Simulation summary

CaTe2O5 [P21/c] / r2SCAN meta-GGA / total magnetic moment per atom 0.0 μ_B/atom
Ta2MoO6 [P2/m] / r2SCAN+U / total magnetic moment per atom 0.0 μ_B/atom
AuTi2B [Cmcm] / r2SCAN meta-GGA / total magnetic moment per atom 0.0 μ_B/atom
CuAg31S16 [Amm2] / HSEsol / total magnetic moment per atom 0.0 μ_B/atom
Sr2CaFeSi4O12 [C2] / r2SCAN meta-GGA (remark: the magnetic order is undecided) / total magnetic moment per atom 0.2 μ_B/atom
BiSb31O48 [P1] / r2SCANh / total magnetic moment per atom 0.0 μ_B/atom
Ca2ZnGa [P21/m] / r2SCAN meta-GGA / total magnetic moment per atom 0.0 μ_B/atom
V4C2H [P-3m1] / r2SCAN meta-GGA / total magnetic moment per atom 0.0 μ_B/atom
Be4Ni5Si2 [Immm] / DFT-LDA / total magnetic moment per atom 0.0 μ_B/atom
InBe2Si2N5 [C2] / r2SCAN meta-GGA / total magnetic moment per atom 0.0 μ_B/atom
V2LaSr5O7N3 [P-1] / r2SCAN meta-GGA / total magnetic moment per atom 0.0 μ_B/atom
CuO2 [Pbca] / r2SCAN+U / total magnetic moment per atom 0.0 μ_B/atom